Computed values

r²SCAN+D3(BJ) gives W4S3Se5 (space group P3m1) (+2.25% uniaxial strain along [0001], other dimensions held) a mean distance to the nearest neighbour of 2.481 Å, a shortest distance from W to its first shell of neighbours of 2.417 Å and a longest distance from W to its first shell of neighbours of 2.529 Å.
GGA-PBEsol predicts that Mg2GeSiO6 (space group Cc) (+3% shear strain between [100] and [010]) has a mean distance to the nearest neighbour of 1.746 Å, a shortest distance from O to its first shell of neighbours of 1.609 Å and a longest distance from O to its first shell of neighbours of 1.801 Å.
GGA-PBE gives monoclinic Na2In2S3 (space group C2/m) (biaxially strained by +1.6% in the (010) plane, cell otherwise fixed) a mean distance to the nearest neighbour of 2.701 Å, a shortest distance from In to its first shell of neighbours of 2.544 Å and a longest distance from In to its first shell of neighbours of 2.791 Å.
GGA-PBEsol predicts that orthorhombic TiMnGa2 (space group Cmmm) (biaxially strained by +2.25% in the (001) plane, cell otherwise fixed) has a mean distance to the nearest neighbour of 2.682 Å, a shortest distance from Ga to its first shell of neighbours of 2.676 Å and a longest distance from Ga to its first shell of neighbours of 2.804 Å.
GGA-PBE predicts that orthorhombic Ba3AlAs3 (space group Cmce) (shear strain of +2.25% between the [010] and [001] directions) has a mean distance to the nearest neighbour of 2.881 Å, a shortest distance from As to its first shell of neighbours of 2.530 Å and a longest distance from As to its first shell of neighbours of 2.553 Å.
PBE+D3(BJ) predicts that tetragonal AgAsO2 (space group P4mm) (at the lattice parameters of AgSbO2) has a mean distance to the nearest neighbour of 2.127 Å and a mean distance from the As site to its 4 nearest neighbours of 2.028 Å.
GGA-PBEsol gives TiPtSiP (space group P4/nmm) (on the lattice of ZrPtSiP) a mean distance to the nearest neighbour of 2.618 Å and a mean distance from the Ti site to its 12 nearest neighbours of 2.897 Å.
GGA-PBE gives monoclinic CdHg2ZnS4 (space group Cm) (shear strain of +3% between the [010] and [100] directions) a mean distance to the nearest neighbour of 2.467 Å, a shortest distance from S to its first shell of neighbours of 2.357 Å and a longest distance from S to its first shell of neighbours of 2.617 Å.
GGA-PBE gives TiW2ZrSi4 (space group Pmm2) (on the lattice of TiW2TaSi4) a mean distance to the nearest neighbour of 2.556 Å and a mean distance from the Zr site to its 12 nearest neighbours of 2.857 Å.
GGA-PBEsol gives CdZn3O4 (space group P3m1) (+1.5% biaxial strain in the (0001) plane, other dimensions held) a mean distance to the nearest neighbour of 2.002 Å, a shortest distance from Cd to its first shell of neighbours of 2.156 Å and a longest distance from Cd to its first shell of neighbours of 2.225 Å.
GGA-PBE predicts that orthorhombic Re3B (space group Cmcm) (+2% uniaxial deformation along [100], cell otherwise fixed) has a mean distance to the nearest neighbour of 2.250 Å, a shortest distance from B to its first shell of neighbours of 2.235 Å and a longest distance from B to its first shell of neighbours of 2.265 Å.
GGA-PBEsol gives rhombohedral CaSnO3 (space group R-3) (+1% uniaxial deformation along [0001], cell otherwise fixed) a mean distance to the nearest neighbour of 2.112 Å, a shortest distance from O to its first shell of neighbours of 2.068 Å and a longest distance from O to its first shell of neighbours of 2.461 Å.
GGA-PBEsol gives NiIrCo (space group P3m1) (+1.5% shear strain between [0001] and [11-20]) (remark: doubtful) a mean distance to the nearest neighbour of 2.464 Å, a shortest distance from Ni to its first shell of neighbours of 2.423 Å and a longest distance from Ni to its first shell of neighbours of 2.609 Å.
GGA-PBE predicts that monoclinic RbKLa2Se4 (space group C2/m) (at the lattice parameters of RbKLa2Te4) has a mean distance to the nearest neighbour of 3.300 Å and a mean distance from the Se site to its 6 nearest neighbours of 3.471 Å.
r²SCAN predicts that a nanosheet of SnZnSe2 has a mean distance to the nearest neighbour of 2.554 Å, a height between the outermost atoms of 4.886 Å, a lattice constant a of 3.999 Å and a mean distance from the Se site to its 3 nearest neighbours of 2.554 Å.
GGA-PBEsol predicts that rhombohedral YFe3 (space group R-3m) (biaxially strained by +2% in the (0001) plane, cell otherwise fixed) has a mean distance to the nearest neighbour of 2.550 Å, a shortest distance from Y to its first shell of neighbours of 2.927 Å and a longest distance from Y to its first shell of neighbours of 3.381 Å.
GGA-PBEsol gives HgGeSeTe (space group P4/mmm) (on the lattice of HgSnSeTe) a mean distance to the nearest neighbour of 2.945 Å and a mean distance from the Ge site to its 6 nearest neighbours of 2.988 Å.
GGA-PBE predicts that cubic Ag2Se (space group Fm-3m) (biaxially strained by +2.4% in the (001) plane, cell otherwise fixed) has a mean distance to the nearest neighbour of 2.834 Å, a shortest distance from Ag to its first shell of neighbours of 2.834 Å and a longest distance from Ag to its first shell of neighbours of 2.834 Å.
GGA-PBE gives beta-AgBiSe2 (+3% uniaxial deformation along [0001], cell otherwise fixed) a mean distance to the nearest neighbour of 2.946 Å, a shortest distance from Ag to its first shell of neighbours of 2.927 Å and a longest distance from Ag to its first shell of neighbours of 2.927 Å.
GGA-PBEsol predicts that trigonal Co2PdPtNi2 (space group P3m1) (+1.6% uniaxial deformation along [0001], cell otherwise fixed) has a mean distance to the nearest neighbour of 2.492 Å, a shortest distance from Pt to its first shell of neighbours of 2.607 Å and a longest distance from Pt to its first shell of neighbours of 2.682 Å.
GGA-PBEsol predicts that NdRh3C (space group Pm-3m) (+1.5% biaxial strain in the (001) plane, other dimensions held) has a mean distance to the nearest neighbour of 2.275 Å, a shortest distance from Nd to its first shell of neighbours of 2.971 Å and a longest distance from Nd to its first shell of neighbours of 2.993 Å.
GGA-PBE predicts that a sheet of Zr2SSe3 has a mean distance to the nearest neighbour of 2.626 Å, a height between the outermost atoms of 3.379 Å, a lattice constant a of 3.668 Å, a lattice constant b of 6.348 Å and a mean distance from the Zr site to its 6 nearest neighbours of 2.692 Å.
PBE+D3(BJ) gives monoclinic W3S5Se (space group Cm) (biaxially strained by +3% in the (001) plane, cell otherwise fixed) a mean distance to the nearest neighbour of 2.442 Å, a shortest distance from S to its first shell of neighbours of 2.426 Å and a longest distance from S to its first shell of neighbours of 2.434 Å.
GGA-PBEsol predicts that orthorhombic WTiO4 (space group Cmmm) (biaxially strained by +3% in the (010) plane, cell otherwise fixed) has a mean distance to the nearest neighbour of 2.015 Å, a shortest distance from O to its first shell of neighbours of 2.010 Å and a longest distance from O to its first shell of neighbours of 2.031 Å.